When a B–Zr defect pair (B_Al–Zr_Al) in AlN (aluminum nitride) (charge 0, spin 1/2, about C1 symmetry, nucleus: N with 4 Al at 1.90 to 1.92 Å, 3.5 Å from the atom with the most spin) is calculated with DD-PBE0 on HSE06 geometries, the isotropic ¹⁴N hfcc is 6.78 MHz, the ¹⁴N dipolar HFCC A_dip (A∥ = A_iso + 2A_dip) is 0.48 MHz, the e²Qq/h (¹⁴N) is 0.41 MHz and the integrated spin magnetization in the atom's Voronoi volume is 0.023 electrons.
We ran DD-PBE0 on HSE06 geometries on a C–H defect pair (C_N–H_i) in BN (boron nitride) (F-43m) (charge -1, spin 1/2, about Cs symmetry, nucleus: N with 4 B at 1.54 to 1.58 Å, 3.65 Å from the atom with the most spin) (remark: this charge is never the stable one) and found that its isotropic ¹⁴N hfcc is 18.1 MHz, its ¹⁴N dipolar HFCC A_dip (A∥ = A_iso + 2A_dip) is 0.63 MHz, its e²Qq/h (¹⁴N) is -0.44 MHz and its integrated spin magnetization in the atom's Voronoi volume is 0.016 electrons.
When a Li–O defect pair (Li_Ga–O_N) in GaN (gallium nitride) (charge 0, spin 1/2, about Cs symmetry, nucleus: N with 3 Ga at 1.94 Å, with the most spin) is calculated with DFT-HSE06, the isotropic ¹⁴N hfcc is 28.7 MHz, the ¹⁴N dipolar HFCC A_dip (A∥ = A_iso + 2A_dip) is 36.3 MHz, the e²Qq/h (¹⁴N) is 4.39 MHz, the quadrupolar asymmetry parameter ηQ is 0.02, the integrated spin magnetization in the atom's Voronoi volume is 0.785 electrons and the l = 0 projected spin population in the atom's PAW sphere is 0.020 electrons.